Computed values

formula	case	theory	remark	mean interatomic distance, prior to modification, along the Al–Ni back bonds that stay intact, for surface Al binding 4 added O [Å]	final mean length of surviving Al–Ni back bonds at surface Al coordinated by 4 added O [Å]
O adsorbed on clean NiAl(110), coverage 26.0 nm⁻²	0.92 nm² supercell	r2SCAN+rVV10	a rebuilt layer, which a real surface needn't reach	2.533	3.014